r2SCAN+rVV10 gives the (10-11) face of VMo6 [R-3m] (3.7 Å film) a computed band-gap energy of 0.00 eV.
LDA predicts that a neutral Mg-on-S antisite (Mg_S) (next to 3 Mg and 3 Pb) in MgPb3S4 [R-3m] (32-atom cell) has a computed maximum gap around the Fermi energy of 0.211 eV and a computed gap between the highest occupied and lowest unoccupied levels of 0.000 eV.